First-principles data

Compound, Case, Functional, Remark, Migration energy barrier [eV], "Pressure derivative of the migration barrier, dE_m/dP [Å³]", Strain derivative of the migration barrier for biaxial strain in the (001) plane (tensile positive) [meV/%], "Lower limit over orientations of the slope of hopping barrier versus tensile strain, uniaxial loading along [100] [meV/%]", "Maximum strain derivative of the migration barrier over orientations, uniaxial stress along [100] (tensile strain positive) [meV/%]"
2H-AlN, "P_i migration, path: the lowest for long-range travel, charge -1", HSE, not checked against measurements, 1.46, 0.5, -73, -78, 79